Computed values

- MgGa2SnAs4 (I-42m): r2SCAN+rVV10 shear modulus 32.9 GPa, Young modulus 84.3 GPa, transverse contraction ratio 0.28, mass density 4.87 g/cc, modulus of hydrostatic compression 63.7 GPa, universal anisotropy factor A_U 0.55
- Ce₂O₂(CN₂) (P6₃/mmc): HSE06 theoretical energy gap 3.21 eV
- AgPI3 (P-1): r2SCAN+rVV10 per-atom electron population of the occupied Ag(4d) states 9.9, centroid of the occupied Ag 4d PDOS (E_VBM = 0) -3.20 eV, per-atom electron population of the occupied P(3p) states 3.0, per-atom electron population of the occupied I(5p) states 5.2, centroid of the occupied I 5p PDOS (E_VBM = 0) -2.31 eV
- Na2BaNb2O7 (Imm2): HSE06 theoretical min. direct gap 4.48 eV, theoretical band-gap energy (incl. SOC) 3.86 eV
- AgNiPuO₆ (P-31c): r2SCAN+U V_zz(O) -7.71 ×10²¹ V/m², O quadrupolar asymmetry parameter η_Q 0.66, O quadrupolar coupling constant C_Q (absolute value) 4.77 MHz, frequency of the uppermost O NQR line 1.34 MHz
- Ba₃Al₂Sn₃ (Cmcm): HSE06 theoretical band-gap energy (incl. SOC) 0.00 eV
- BaInAs (Pnma): r2SCAN+rVV10 bulk modulus B 40 GPa
- In₃GaN₄ (Cm): r2SCAN shifted to the HSE06 gap refractive index n_b at 589 nm 2.51, RI at 589 nm (13° from the c axis) 2.56, principal refractive index at 589 nm (41° from a) 2.60
- Ca₅Ga₂Bi (I4/mcm): r2SCAN total DOS at the Fermi energy calculated with SOC 0.48 per eV per atom
- Ag₂HgSnTe₂S₂ (C2): r2SCAN+SOC spin splitting ΔE_VB 47 meV, conduction band spin-splitting energy 39 meV, spin-splitting coefficient α_CB 1.7 eV Å
- Sr₂MnN₃ (P-1): r2SCAN hole effective mass at 9° from the a axis 1.4 m_e, hole effective mass at 39° from the normal to the ab plane 2.7 m_e, hole effective mass m_h* at 30° from the b* axis 3.9 m_e
- Ge(BF₄)₂ (C2): r2SCAN+rVV10 m_e* 1.90 m_e
- Na₅ICl₄ (I4/m): r2SCAN+rVV10 average Bader volume of Na 9.4 Å3, average Bader volume of I 48.3 Å3, average Bader volume of Cl 36.1 Å3
- Gd2(CN2)NCl (Cmmm): r2SCAN theoretical energy gap 2.16 eV
- Sr3BiO6 (P21/c): r2SCAN atomic volume 16.1 Å³/atom
- double perovskite Ba₂LuRuO₆: r2SCAN shifted to the HSE06 gap direct contribution to the absorption coefficient at 589 nm 0.00 per μm, ideal solar cell efficiency η (thickness L = 0.5 μm, direct absorption) 5.4 %
- Ba₂Ir₂In (C2/c): r2SCAN atomic volume 27.2 Å³/atom
- La8IrGa3 (P63mc): r2SCAN average QTAIM charge of La 1.01 e, average QTAIM charge of Ir -2.48 e, average QTAIM charge of Ga -1.86 e
- MnRu₂ (C2/m): r2SCAN net magnetic moment μ 0.00 Bohr magnetons per atom
- PbGaSbO6 (P-31c): r2SCAN NN Ga–O separation 1.97 Å, NN Sb–O separation 1.98 Å, NN Pb–O separation 2.20 Å
- Mg₂Ag₇Al₂ (Imm2): r2SCAN volume-normalised absorption cross-section of a small spherical particle in water over 400–700 nm 13 μm²/μm³, volume-normalised absorption cross-section of a small spherical particle in water over 700–1350 nm 3.8 μm²/μm³
- Sr₂RhO₃ (Immm): r2SCAN bulk modulus B 116 GPa
- CaGa₂MoO₆ (C2/c): r2SCAN+U V_zz(Ca) 3.22 ×10²¹ V/m², Ca quadrupolar asymmetry parameter η_Q 0.68, Ca quadrupolar coupling constant C_Q (absolute value) 3.18 MHz, frequency of the uppermost Ca NQR line 0.648 MHz, V_zz(Ga) -4.57 ×10²¹ V/m², Ga quadrupolar asymmetry parameter η_Q 0.80
- Hf₁₀CuSb₅ (I422): r2SCAN atomic volume 20.8 Å³/atom
- Rb₄La₃PaTe₈ (R-3m): r2SCAN+rVV10 V_zz(La) 2.09 ×10²¹ V/m², La quadrupolar asymmetry parameter η_Q 0.28, La quadrupolar coupling constant C_Q (absolute value) 10.4 MHz, frequency of the uppermost La NQR line 2.22 MHz
- Au4SnSb2 (C2/c): r2SCAN gold 5d density of states at the Fermi energy per eV per gold atom 0.088, tin 5s density of states at the Fermi energy per eV per tin atom 0.088, tin 5p density of states at the Fermi energy per eV per tin atom 0.35, antimony 5s density of states at the Fermi energy per eV per antimony atom 0.051, antimony 5p density of states at the Fermi energy per eV per antimony atom 0.44
- NiZnSb (F-43m): r2SCAN plasma frequency 6.82 eV, Fermi velocity v_F (rms) 9.14 ×10⁵ m/s, ρ·λ 9.82 ×10⁻¹⁶ Ω m²
- K₂RhO₂F (P-3m1): r2SCAN+SOC electronic band gap at the r2SCAN+SOC level 1.72 eV
- Zr₄TiIn₅ (P4/mmm): r2SCAN formation enthalpy -0.39 eV atom⁻¹
- HoAsO4 (I41/amd): GW (G₀W₀@r2SCAN) (remark: 4f levels left out) theoretical min. direct gap 7.18 eV, quasiparticle renormalization factor Z at the VBM 0.79, quasiparticle weight at the conduction band minimum 0.84
- RbK₂MoO₄ (Fmm2): r2SCAN+U NN Mo–O separation 1.84 Å, NN K–O separation 2.59 Å, NN Rb–O separation 2.88 Å
- SrIn8Bi6 (R-3): r2SCAN+rVV10 average Bader volume of Sr 21.7 Å3, average Bader volume of In 29.6 Å3, average Bader volume of Bi 38.5 Å3